Calculated properties

crystal, symmetry, case, experimental value, functional, remark, result
CdAg₂SiTe₄, Fmm2, -, -, PET-OMat-S (machine-learned potential), -, volume per atom 32.4 Å3/atom
Ti₂ZrN₃, P-3m1, "point defect O_N (site 4 of 4), on 1 of 24 sublattice sites", -, MACE-MPA-0 (machine-learned potential), -, substitutional energy -1.63 eV
monoclinic Ga₂Se₃, -, "point defect Ti_Ga (site 2 of 2), on 1 of 12 sublattice sites", "undoped Ga2Se3 (β, Cc): band gap = 1.96 eV (300 K, indirect, electroabsorption)", CAM-B3LYP, doubtful, calculated largest eigenvalue gap in the neighborhood of the Fermi level 4.763 eV
Sc₂TeSe, P6₃/mmc, "(11-20) face, film 3.9 angstroms in thickness", -, PBEsol, -, average DOS within approximately ±0.4 eV of the Fermi level 0.820 states/eV per atom
W2Fe3P, P63/mmc, "neutral P vacancy, 36-atom cell", -, optPBE-vdW, -, average DOS within approximately ±0.4 eV of the Fermi level 1.143 states/eV per atom; spin polarization around the Fermi energy -25.81 %; net magnetic moment of the simulation cell (spin only) 27.21 μB; highest spin moment of any atom 1.695 μB
NiFe₅, -, "(010) film, film thickness ~15 Å, {110}-oriented with respect to the parent cubic axes, Cr in place of the outermost Fe", -, r2SCAN, doubtful: the result may owe much to the strain of another method's geometry, average DOS within approximately ±0.2 eV of the Fermi level 0.879 states/eV per atom; spin polarization around the Fermi energy -14.66 %; highest spin moment of any atom 2.660 μB
Ru2CuAl3, Pmma, "(001) surface, 12.6 Å film", -, HSE06, doubtful: it includes the strain energy of another functional's geometry, surface energy per unit area 1.43 J/m2
Zn4SSe3, P-4m2, "Al substituting for Zn (next to 4 Se), 1 in 16", -, HSE06, -, calculated largest eigenvalue gap in the neighborhood of the Fermi level 2.435 eV; calculated HOMO-LUMO gap 0.000 eV
monoclinic IrBaO₃, C2/m, "point defect Co_Ir (site 2 of 4), on 1 of 6 sublattice sites", -, HSE06, -, net magnetic moment of the simulation cell (spin only) 4 μB; highest spin moment of any atom 0.837 μB
In8Te3Se2S3, Cm, "neutral Se vacancy (site 1 of 2), 48-atom cell", -, r2SCAN, -, average outward displacement of the defect's nearest neighbors -0.443 Å; maximum host-atom displacement 0.763 Å
Rh3In4, R-3m, "neutral Rh vacancy (14-fold site), 28-atom cell, Rh-rich", -, r2SCAN, -, defect formation enthalpy ΔH_f 0.85 eV
VW4Si3, I4/mcm, "(100) surface, 9.6 Å film", -, r2SCAN, -, average DOS within approximately ±0.2 eV of the Fermi level 0.649 states/eV per atom